DFT results

We ran PET-OMat-S (machine-learned potential) on Hf4CuAl (space group P4/mmm, tetragonal) (remark: without LO-TO splitting) and found that its highest phonon wavenumber at q = 0 (without LO–TO splitting) is 267 cm⁻¹.

When FeBiO4 (space group I41/a, tetragonal) is calculated with DFT (PBEsol) (remark: without LO-TO splitting), the highest phonon wavenumber at q = 0 (without LO–TO splitting) is 645 cm⁻¹.

When Cd3ZnS2Te2 (space group Pmm2) is calculated with PET-MAD-S 1.6 (machine-learned potential) (remark: without LO-TO splitting), the highest phonon wavenumber at q = 0 (without LO–TO splitting) is 268 cm⁻¹.

When H8NC3Cl (space group P21/c, monoclinic) (ε_[010] = +2.4%, uniaxial) is calculated with r2SCAN meta-GGA (remark: without LO-TO splitting), the highest phonon wavenumber at q = 0 (without LO–TO splitting) is 3143 cm⁻¹.

We ran vdW-DF2 on Sr3MnO (space group Pm-3m, cubic) (remark: without LO-TO splitting) and found that its highest phonon wavenumber at q = 0 (without LO–TO splitting) is 211 cm⁻¹.

When CHN (space group I4mm, tetragonal) (external pressure of 4 GPa) is calculated with PET-OMAD-S+D3(BJ) (machine-learned potential) (remark: without LO-TO splitting), the highest phonon wavenumber at q = 0 (without LO–TO splitting) is 3021 cm⁻¹.

When Mn2Ru2PdPt5Ni6 (space group Fmm2, orthorhombic) is calculated with PET-OMat-S (machine-learned potential) (remark: without LO-TO splitting), the highest phonon wavenumber at q = 0 (without LO–TO splitting) is 248 cm⁻¹.

We ran DFT (PBEsol) on ZrPd2Sb (space group P63/mmc, hexagonal) (remark: without LO-TO splitting) and found that its highest phonon wavenumber at q = 0 (without LO–TO splitting) is 196 cm⁻¹.

When Mn4FeRu3Ni4Al4 (space group P-43m, cubic) is calculated with MACE-MPA-0 (machine-learned potential) (remark: without LO-TO splitting), the highest phonon wavenumber at q = 0 (without LO–TO splitting) is 339 cm⁻¹.

We ran MACE-MPA-0 (machine-learned potential) on CeMnNiGe2 (space group I-4m2, tetragonal) (remark: without LO-TO splitting) and found that its highest phonon wavenumber at q = 0 (without LO–TO splitting) is 241 cm⁻¹.

When LiGa3As2Se2 (space group P-4m2, tetragonal) is calculated with DFT (PBEsol) (remark: without LO-TO splitting), the highest phonon wavenumber at q = 0 (without LO–TO splitting) is 374 cm⁻¹.

We ran MACE-MPA-0 (machine-learned potential) on Pb5SnZnSe7 (space group R3m, rhombohedral) (remark: without LO-TO splitting) and found that its highest phonon wavenumber at q = 0 (without LO–TO splitting) is 172 cm⁻¹.